crystal, symmetry, theory, remark, density of states within about 0.4 eV of the Fermi level [states/eV per atom]
Co2NiGa3, "P4/mmm, No. 123", WC, -, 0.536
NbNiSi, P4/nmm, WC, -, 0.694
Cd3HgSn4S4, Cm, DFT-HSE06, -, 0.153
Hf2Nb2Zn, "I4/mmm, No. 139", BEEF-vdW, -, 0.999
MnP-type platinum monogermanide, "Pnma, No. 62", HSE12s, -, 0.209
cadmium selenide (CdSe), "Fm-3m, No. 225", DFT (LDA), doubtful, 0.299
L12 Ni3Sn, Pm-3m, vdW-DF-cx, -, 0.848
ordered Hf2Se0.5S0.5, "Amm2, No. 38", r²SCAN+SOC, -, 0.432